With r2SCAN+rVV10, we obtain for tetragonal RbSrCl3 in I4mm a formation energy per atom of -2.48 eV per atom.
Calculations on monoclinic SrAc2S4 in Cc with r2SCAN yield a V/N of 26.4 A^3/atom.
Calculations on tetragonal CsRb2OCl in I4/mcm with PBEsol yield a formation energy per atom of -1.37 eV per atom.
With DD-r2SCANH with spin-orbit coupling, we obtain for cubic Bi2CdS4 in Fd-3m a difference between the lowest direct and fundamental band gaps (E_dir − E_g) in DD-r2SCANH of 0.62 eV.